Simulation summary

* dissociation of adsorbed SiHI3 to adsorbed SiHI2 and I on Sc/Si-terminated ScSi(010) (unit cell with c < a < b): optB88-vdW//rev-vdW-DF2 (remark: the same calculation in rev-vdW-DF2 missed its lab check; it probably has a faster way to split; no saddle, as the path falls straight to the products; a reactant or product has no intact minimum) energy of the proposed path's top relative to the gas-phase reactant -4.42 eV
* reaction Al(CH3)2Cl* → Al(CH3)2* + Cl* on Al/Ni-terminated NiAl(110) precovered with 7.5 Cl per nm², simulation cell of 0.94 nm² in the surface plane: optB88-vdW//rev-vdW-DF2 (remark: the same calculation in rev-vdW-DF2 missed its lab check on clean surfaces' barriers; no saddle was found on the path) energy of the proposed path's top relative to the gas-phase reactant 0.61 eV, energy of the proposed path's top less that on the clean surface, both relative to the gas 1.55 eV
* reaction Al(CH3)2Cl* → Al(CH3)2* + Cl* on Al-terminated γ-TiAl(110) precovered with 3.7 CH3CH(CH3)O per nm², simulation cell of 1.37 nm² in the surface plane: RPBE//rev-vdW-DF2 (remark: the layer rearranges into a higher form than its reference, and a lower one may exist; the search may have missed a lower arrangement of the layer; any barrier to entering the layer is left out; no saddle, as the path falls straight to the products) energy of the proposed path's top relative to the gas-phase reactant 1.53 eV
* elementary step BHF2* + * → BF2* + H* on Rh(111): r2SCAN+rVV10//rev-vdW-DF2 (remark: the same calculation in rev-vdW-DF2 missed its lab check; no saddle, as the path falls straight to the products; the slab's lower magnetic state isn't used; a reactant or product has no intact minimum) energy of the proposed path's top relative to the gas-phase reactant -0.13 eV
* reaction Ti(CH3)2Cp2* → Ti(CH3)Cp2* + CH3* on Si-terminated C54-TiSi2(111) precovered with 5.5 I per nm², simulation cell of 1.82 nm² in the surface plane: RPBE//rev-vdW-DF2 (remark: any barrier to entering the layer is left out; no saddle, and the path may rise further) energy of the proposed path's top relative to the gas-phase reactant 1.08 eV
* formation of O2* and O* from O3* on the Ru(10-15) slab with Cp preadsorbed at a surface density of 1.8 nm⁻², simulation cell of 1.69 nm² in the surface plane: r2SCAN+rVV10//rev-vdW-DF2 (remark: the same calculation in rev-vdW-DF2 missed its lab check on clean surfaces' barriers; the layer rearranges into a higher form than its reference, and a lower one may exist; no saddle, as the path falls straight to the products; a reactant or product has no intact minimum) energy of the proposed path's top relative to the gas-phase reactant -4.30 eV
* WBr5* dissociation into WBr4* and Br* on the Si-terminated (112) surface of tetragonal WSi2 with 18.5 preadsorbed W atoms per nm², simulation cell of 1.24 nm² in the surface plane: r2SCAN+rVV10//rev-vdW-DF2 (remark: the same calculation in rev-vdW-DF2 missed its lab check on clean surfaces' barriers; the layer is metastable; no saddle, as the path falls straight to the products; a reactant or product has no intact minimum; further bonds break past the saddle) energy of the proposed path's top relative to the gas-phase reactant -10.02 eV
* dissociation of adsorbed NbI5 into adsorbed NbI4 and I on the Cl-covered, Si-terminated NbSi2(10-12) surface (7.8 Cl nm⁻²), simulation cell of 1.53 nm² in the surface plane: RPBE//rev-vdW-DF2 (remark: the layer has a lower arrangement that the search missed; the surface itself rearranges; counts from the reactant's rearranged layer; the top may be too high, as its layer is in a higher form than the reactant's; any barrier to entering the layer is left out; no saddle, as the path falls straight to the products) energy of the proposed path's top relative to the gas-phase reactant 0.77 eV
* the reaction MoO2F2* → MoO2F* + F* on Mo(110) precovered with 10.7 Si per nm², 1.12 nm² cell: r2SCAN+rVV10//rev-vdW-DF2 (remark: the same calculation in rev-vdW-DF2 missed its lab check on clean surfaces' barriers; no saddle, as the path falls straight to the products) energy of the proposed path's top relative to the gas-phase reactant -2.68 eV
* reaction Al(CH3CH(CH2)CH3)2(iPr-amd)* → Al(CH3CH(CH2)CH3)2* + iPr-amd* on Al/Cu-terminated η2-CuAl(001) (axes b < c < a), iPr-amd: N,N'-diisopropylacetamidinate: RPBE//rev-vdW-DF2 (remark: no saddle, as the path falls straight to the products; the top lies below the separated reactants or products) energy of the proposed path's top relative to the gas-phase reactant 1.11 eV
* the reaction MoO2Br2* → MoOBr2* + O* on Si-terminated Mo3Si(110) precovered with 7.4 Br per nm², 1.35 nm² cell: rev-vdW-DF2 (remark: this method missed its lab check on clean surfaces' barriers; the layer rearranges into a higher form than its reference, and a lower one may exist; any barrier to entering the layer is left out; no saddle, and the path may rise further) energy of the proposed path's top relative to the gas-phase reactant 0.27 eV
* the reaction SiBrI3* → SiBrI2* + I* on Si-terminated ZrSi2(021) (axes c < a < b): RPBE//rev-vdW-DF2 (remark: no saddle, as the path falls straight to the products; the top lies below the separated reactants or products) energy of the proposed path's top relative to the gas-phase reactant 0.23 eV
* surface reaction SiH3CH3* → SiH2CH3* + H* over PtSi(011), Si-terminated, axes b < a < c, with a preadsorbed Pt density of 17.7 per nm², simulation cell of 1.58 nm² in the surface plane: optB88-vdW//rev-vdW-DF2 (remark: the same calculation in rev-vdW-DF2 missed its lab check on clean surfaces' barriers; no saddle was found on the path) energy of the proposed path's top relative to the gas-phase reactant -0.47 eV, energy of the proposed path's top less that on the clean surface, both relative to the gas -0.53 eV
* reaction Al(CH3CH(CH2)CH3)3* → Al(CH3CH(CH2)CH3)2* + CH3CH(CH2)CH3* on Al-terminated θ-CuAl2(001) precovered with 1.6 hfac per nm², 1.83 nm² cell, hfac: hexafluoroacetylacetonate: r2SCAN+rVV10//rev-vdW-DF2 (remark: the same calculation in rev-vdW-DF2 missed its lab check on clean surfaces' barriers; the barrier may be far too high, as the top wasn't joined to the reactant; no saddle, as the path falls straight to the products) energy of the proposed path's top relative to the gas-phase reactant -0.94 eV